Calculated properties

Within harmonic transition-state theory on RPBE//rev-vdW-DF2, the reaction Ru(CH2CHCHCH2)(PhEt)* → Ru(CH2CHCCH2)(PhEt)* + H* on Ru(10-15) precovered with 5.9 CO per nm² (1.69 nm² cell, PhEt: ethylbenzene) (remark: an adsorbed state may be short-lived; may be too fast, as any rise to the separated fragments isn't counted) is found to have a lg(k_fwd/s⁻¹) at 200 °C of 5.6, a lg(k_fwd/s⁻¹) at 300 °C of 6.8 and a lg(k_fwd/s⁻¹) at 400 °C of 7.7.